Simulation summary

1. B2 TaMo, +1% (111) biaxial strain: vdW-DF-cx N(E) within ~0.2 eV of EF 0.592 states/eV per atom, average band velocity magnitude at EF 7.971 10⁵ m/s, energy difference ΔE with respect to the unstrained lattice 3.476 meV atom⁻¹, mean biaxial stress (tension positive) 3.171 GPa
2. WSnS3Se (P3m1, no. 156), -1% (0001) biaxial strain: r2SCAN+rVV10 N(E) within ~0.2 eV of EF 0.252 states/eV per atom
3. PtTe2 (P-3m1): DFT-LDA N(E) within ~0.2 eV of EF 0.410 states/eV per atom
4. ordered In0.5Ga0.5O (Cmmm, no. 65): GGA-PBE N(E) within ~0.2 eV of EF 0.054 states/eV per atom
5. ScYN2 (I41/amd), on the lattice of ScInN2: GGA-PBE N(E) within ~0.2 eV of EF 0.015 states/eV per atom
6. MoP (Cmcm): LAK N(E) within ~0.2 eV of EF 0.553 states/eV per atom, average band velocity magnitude at EF 5.402 10⁵ m/s
7. WMoAgAl5 (P4/mmm, no. 123), +2.4% (100) biaxial strain: r²SCAN N(E) within ~0.2 eV of EF 0.154 states/eV per atom, energy difference ΔE with respect to the unstrained lattice 12.43 meV atom⁻¹, mean biaxial stress (tension positive) 5.233 GPa
8. fluorite-type CoSi2 (Fm-3m): GGA-PBE N(E) within ~0.2 eV of EF 0.350 states/eV per atom, average band velocity magnitude at EF 7.390 10⁵ m/s
9. TaPdGe (P4/nmm, no. 129), fixed VPdGe cell: r²SCAN N(E) within ~0.2 eV of EF 0.544 states/eV per atom
10. 3R-CaSi2: GGA-PBEsol N(E) within ~0.2 eV of EF 0.250 states/eV per atom, average band velocity magnitude at EF 4.069 10⁵ m/s
11. La2Pd3IrSn4 (P4mm, no. 99): WC N(E) within ~0.2 eV of EF 0.618 states/eV per atom
12. Ge3C (P3m1, no. 156), under 8 GPa: GFN1-xTB (tight binding) N(E) within ~0.2 eV of EF 0.079 states/eV per atom